DFT results

We ran r2SCAN on tetragonal BaO2(110) (d_slab = 13.3 Å) and found that its electron affinity (EA) is 0.57 eV. We ran PET-OMat-S+D3(BJ) (machine-learned potential) on 2H-SnS2 [P-3m1] and found that its cell volume per atom is 22.6 Å³ per atom. When CoNiAl2(110) [Pmm2, No. 25] (d_slab = 4.3 Å) is calculated with PBE, the average nearest-neighbor distance is 2.458 Å, the extent of the slab's atomic coordinates along the surface normal is 2.472 Å and the minimum atomic pair distance r_min is 2.356 Å. We ran r2SCAN on WMoO6 [Pmma, No. 51] (remark: doubtful: it includes the strain energy of another functional's geometry) and found that its ΔEf is -2.17 eV per atom.